DFT results

Sr2CuAs2O8 (C2/m) was studied in r2SCAN+U (remark: without scattering by spins), where its lattice thermal conductivity along the a axis at 300 K from the Boltzmann transport equation with r2SCAN+U equals 5.62 W/mK, its lattice thermal conductivity along the b axis at 300 K (BTE, r2SCAN+U) equals 7.85 W/mK, its phonon thermal conductivity in the c direction at 300 K from the BTE with r2SCAN+U force constants equals 8.32 W/mK, its lattice thermal conductivity along the most conductive direction at 300 K (BTE, r2SCAN+U) equals 8.66 W/mK and its average lattice thermal conductivity of the isotopically pure crystal at 300 K (BTE, r2SCAN+U) equals 7.39 W/mK. NiZnAl$_4$ (No. 123) was studied in r2SCAN, where its crystal density equals 4.01 g/cm3, its energy relative to the most stable decomposition products equals 9 meV per atom, its atomisation energy per atom equals 3.68 eV atom⁻¹ and its density of states at the Fermi level equals 0.29 per eV per atom. The (110) surface of SrMgZnSn2 (P4/nmm) was studied in r2SCAN, where its E$_{surf}$ equals 0.71 J m⁻². GaAl$_2$Te$_3$ (No. 12) was studied in r2SCAN+D4, where its average volume per atom equals 31.5 Å³/atom. double perovskite Ba$_2$LuIrO$_6$ was studied in r2SCAN, where its total magnetic moment per atom equals 0.20 μB/atom. The (110) surface plane of cation-ordered orthorhombic ZnTiN$_2$ was studied in r2SCAN (remark: may be polar), where its E$_{surf}$ equals 1.82 J m⁻². Within r2SCAN, Ho$_3$CuGeS$_7$ (No. 173) is found to have a crystal density of 5.86 g/cm3 and an energy relative to the most stable decomposition products of -6 meV per atom. PbMgF$_4$ (No. 36) was studied in PBE0, where its total magnetic moment per atom equals 0.00 μB/atom. Li$_3$Co$_3$Ge$_6$O$_{16}$ (No. 4) was studied in r2SCAN+U, where its shear modulus equals 71 GPa and its elastic modulus (E) equals 184 GPa. Within B3LYP, hexagonal InGaO$_3$ (No. 194) is found to have a calculated energy gap of 3.38 eV. Measurements on InGaO3 (β-Ga2O3 type, C2/m) find a band gap of 3.3 eV (approximate). Mn2Co (I4/mmm) was studied in r2SCAN, where its K$_0$ equals 123 GPa. Within r2SCAN, the (111) surface plane of La$_3$Si$_2$O (No. 15) is found to have an E$_{surf}$ of 0.77 J m⁻². Within r2SCAN, NaCaSiO$_3$(OH) (No. 4) is found to have a ΔE$_f$ of -2.63 eV atom⁻¹. Within r2SCAN, Lu$_2$O$_2$Se (No. 164) is found to have a shear modulus of 73 GPa and an elastic modulus (E) of 185 GPa. ilmenite-type CaSnO$_3$ was studied in MPB, on r2SCAN with the gap of HSE06, where its minimum waveguide pitch (two guides, λ = 450 nm) equals 983 nm. SrPtZn (Pnma) was studied in G0W0 from r2SCAN, where its G0W0 quasiparticle lifetime of electrons 2 eV above the Fermi level equals 4.9 fs, its electron IMFP at 2 eV (G0W0) equals 2.6 nm, its electron IMFP at 5 eV (G0W0) equals 0.7 nm, its G0W0 hole lifetime at 2 eV equals 12.7 fs and its hot-hole inelastic mean free path λ$_h$ at 2 eV from one-shot GW equals 3.1 nm.